the aqueous cleavage of the Si-N bond of Si(OH)3-NH2 (a cluster model of silicon nitride) by HF, 1 further explicit water, etchant at 1 mol/L, associative path by DLPNO-CCSD(T)/CBS//B3LYP-D4 plus ωB97M-V/SMD solvation (remark: this method missed its lab check) → Gibbs energy of the reactant complex relative to the separated reactants (25 °C) 18.2 kJ/mol, Gibbs energy of the first transition state relative to the separated reactants (Si-F forms, 25 °C) 39.8 kJ/mol, Gibbs energy of the intermediate relative to the separated reactants (adduct, 25 °C) -53.4 kJ/mol, Gibbs energy of the second transition state relative to the separated reactants (Si-N breaks, 25 °C) -37.6 kJ/mol, Gibbs energy of the product complex relative to the separated reactants (25 °C) -48.8 kJ/mol
(0001) face of hexagonal-phase La$_{2}$O$_{3}$ after hydroxylation, with OH at an areal density of 10.0 nm⁻², surface O atom (bonded to O and 5 La; 3.5 Å below the adsorbate-free surface's top heavy atom) beside reacted F2 (split into 2 × F (on La)), coverage 0.83 per nm² by r²SCAN ΔSCF on r²SCAN+rVV10 geometries (remark: its lab check passed, but had no case like this; one of several forms of this termination; the surface is metastable, as it has a lower form; the substrate's O line converged slowly; other products may be lower) → initial-state part of the O 1s shift (relative to the substrate's own line) 2.65 eV
S-doped AlP (F-43m, 6.25% of P sites substituted, 1.5×10²¹ cm⁻³), periodic array of neutral dopants, at the undoped r2SCAN lattice, no spin-orbit coupling by TASK on r²SCAN geometries (remark: not checked against measurements) → band velocity relative to the undoped band's (corrected for the array's band folding, at the Fermi surface) 1.03, spectral weight kept by the unfolded band (at the Fermi surface) 94 %, share of the band on S (at the Fermi surface) 4.1 %, share of the band on the replaced atom before doping (at the Fermi surface) 2.9 %
β-Si$_{3}$N$_{4}$(0001) slab capped with 6.0 NH$_{2}$/nm² and 6.0 NH/nm², etch step (*N)2(*NH)Sn(NH2) + HF(g) → (*N)2(*NH)SnF + NH3(g) (HF replacing NH2; Sn in place of the reacting Si atom), 1.50 nm² cell by rev-vdW-DF2//r²SCAN+rVV10 (remark: r2SCAN+rVV10 missed its lab check on barriers) → activation barrier (from the adsorbed state) 0.29 eV, transition-state energy (relative to the separated reactants) -0.56 eV, reverse barrier (from the adsorbed products) 0.27 eV